Calculated properties

Ta(NtBu)(NEt2)3 adsorbed on hydroxylated anatase TiO2(001), with 4.7 terminal OH per nm², coverage 0.39 per nm², intact | RPBE-D3//r2SCAN+rVV10 (remark: not checked against measurements; the real surface's reconstruction is left out; at best metastable, as a reacted form is lower in r2SCAN+rVV10) | adsorption energy (negative if bound) -1.48 eV
BN (F-43m), Mg on B's site | r2SCAN with HSE06 band edges (remark: this method missed its lab check) | highest stable charge 1 e | lowest stable charge -1 e
sapphire (Al2O3), N–C defect pair (NO–CO), charge +2, spin 1/2, about C1 symmetry, nucleus: Al with 5 O at 1.82 to 2.01 Å and 1 N at 2.25 Å, 3.17 Å from the atom with the most spin | r2SCAN on HSE06 geometries (remark: the isotropic part lacks core polarization) | isotropic ²⁷Al hyperfine coupling a 18.3 MHz | axial ²⁷Al hyperfine coupling b (A∥ = a + 2b) 2.56 MHz
α-cristobalite SiO2 (101) with silanol number αOH = 4.9 nm⁻² (single silanols), surface Si atom (bonded to 3 O, and to O of the adsorbate; 1.8 Å below the adsorbate-free surface's top heavy atom) beside reacted HCHO (turned into CH3O2 (with OH from the slab, on Si)), coverage 0.61 per nm² | r2SCAN+rVV10 (remark: other products may be lower) | shortest bond length Si-O 1.61 Å | longest bond length Si-O 1.62 Å | bond length Si-O (to the adsorbate) 1.61 Å
a-InGaZnO4 cooled at a rate of 3 × 10¹² K/s, Ga atom (bonded to 4 O at 1.82 to 1.90 Å), defect-free, quenched sample 3 | LAK on r2SCAN geometries (remark: such values missed their lab check; a learned potential made the glass) | quadrupole coupling C_Q of ⁷¹Ga 18.9 MHz
H_i in a-Ga-Zn-O (Ga:Zn = 1:2), charge +1, as a hydroxyl whose O is bonded to Zn at 2.06 Å, Zn at 2.21 Å, Zn at 2.30 Å, with the next O 2.34 Å from H | r²SCAN (remark: a learned potential made the glass; this method's wavenumbers just missed their lab check) | harmonic O-H stretch wavenumber 3629 cm-1 | O-H bond length 0.973 Å | Bader charge of H 0.58 e
gas-phase S⁺ formation via e⁻ + TaS → Ta + S⁺ + 2e⁻ | PBE0-D3(BJ)//ωB97X-D3(BJ) (remark: not checked against measurements; includes a large, rough spin-orbit shift; a ground state's spin is unsure; an atom's spin-orbit lowering may be too small) | thermochemical threshold energy at 0 K 15.84 eV
hydrogen-passivated (2×1) reconstruction of the silicon (001) surface, outside the reaction site, reaction SiH3Cl(g) → SiH2Cl* + H* (dissociative adsorption; SiH2Cl goes to the Ge atom and H to the Si atom) at the two atoms of one dimer (bare Si and bare Ge), 2.36 nm² cell | HSE06-D3(BJ)//r2SCAN+rVV10 (remark: not checked against measurements) | adsorption energy before reaction (negative if bound) -0.57 eV | reaction energy (from the separated reactants to the product) -2.29 eV